## HCOO overlayer on Rh(111), in-plane cell area 1.01 nm²
rev-vdW-DF2 results
remark: at best metastable in rev-vdW-DF2; a forced packing, past saturation
work function Φ at 10.9 nm⁻²: 7.34 eV
Bader net charge per adsorbed species (mean) at 10.9/nm²: -0.39 e
work function Φ at 11.9 nm⁻²: 7.97 eV
Bader net charge per adsorbed species (mean) at 11.9/nm²: -0.38 e

## an interstitial O2 molecule in amorphous In-Ga-Zn oxide (In:Ga:Zn = 2:1:3)
DD-PBE0 results
remark: a learned potential made the glass; not checked against measurements, and a related check on crystals missed
s.d. of the 0/-2 charge transition level (CTL) among sites beside voids: 0.27 eV
s.d. of the 0/-1 charge transition level (CTL) among sites beside voids: 0.33 eV
s.d. of the -1/-2 charge transition level (CTL) among sites beside voids: 0.38 eV

## gas-phase dissociation TiCl2(OtBu) → TiCl(OtBu) + Cl
B2GP-PLYP-D3(BJ)//ωB97X-D3(BJ) results
remark: not checked against measurements
dissociation energy at 0 K: 4.77 eV

## 4H-SiC (P63mc) at a substitutional N doping level of 7.6×10²⁰/cm³ (1.56% of C lattice sites), uncharged dopants in a regular array, each on a quasi-cubic site next to 4 silicon atoms, r2SCAN lattice as before doping, 3m symmetry at the dopant, SOC ignored
TASK on r2SCAN geometries results
remark: the same calculation in HSE06 missed its lab check; another form is close in energy, and other methods may prefer it
optical mass m_opt of the unperturbed host bands filled to the same electron concentration: 0.407 mₑ
rigid-band unscreened plasma energy of the pristine host at equal electron density: 1.60 eV

## IrSi (Pnma), interstitial O, under 1 bar each of H2O and H2, if no compound forms
PBEsol on rescaled r2SCAN geometries results
remark: not checked against measurements
log₁₀ solubility of O (O/host atomic ratio) at 100 °C: -37.0
log₁₀ solubility of O (O/host atomic ratio) at 400 °C: -21.5
log₁₀ solubility of O (O/host atomic ratio) at 800 °C: -14.2

## Na2Au (I4/mcm), DFT-r2SCAN optimised crystal structure
r2SCAN + SOC + Boltzmann transport with a constant relaxation time results
remark: the same calculation in r2SCAN missed its lab check on Hall coefficients for a constant mean free path; a component's sign depends on the scattering that is assumed; so anisotropic that a polycrystal's value can lie far from the mean
ordinary low-field Hall coefficient RH for B ∥ a at 295 K (negative for electrons): -1.44 ×10⁻¹⁰ m³/C
295 K low-field ordinary Hall coefficient (B along c, electrons negative, holes positive): 1.83 ×10⁻¹⁰ m³/C
direction-averaged ordinary low-field Hall coefficient RH at 295 K (negative for electrons): -0.348 ×10⁻¹⁰ m³/C

## bare W(110), reaction RuCp2 → Ru(C5H5)* + C5H5* (RuCp2 = bis(cyclopentadienyl)ruthenium), 1.13 nm² cell, gas at 10 Pa
transition-state theory on rev-vdW-DF2//r2SCAN+rVV10 results
remark: this method missed its lab check on sticking probabilities; a higher saddle may lie on the way; crowded by its periodic images; the adsorbed molecule has a nearly broken bond
log10 of the site-normalized net reaction rate in s⁻¹ at 150 °C, with competing channels neglected: 4.2
log10 of the site-normalized net reaction rate in s⁻¹ at 250 °C, with competing channels neglected: 4.2
log10 of the site-normalized net reaction rate in s⁻¹ at 350 °C, with competing channels neglected: 4.1
log10 of the site-normalized net reaction rate in s⁻¹ at 450 °C, with competing channels neglected: 4.1

## layered hexagonal phase of GaN containing magnesium at 33.3% and tantalum at 16.7% of the cation sites, constrained to stay flat, zero stress, one Ga24Mg16Ta8N48 special quasirandom structure (SQS)
DFT (LDA) results
remark: not checked against measurements
unit-cell dimension a: 3.447 Å
lattice parameter c: 4.388 Å